DFT results

formula, space group, system, functional, result
TiZn2, P-3m1, on the lattice of ScZn2, r2SCAN+SOC, average DOS within approximately ±0.2 eV of the Fermi level 0.655 states/eV per atom
VCrB2, Amm2, at 5 GPa, optB86b-vdW, average DOS within approximately ±0.2 eV of the Fermi level 0.555 states/eV per atom; mean Fermi velocity ⟨v_F⟩ 3.475 10⁵ m/s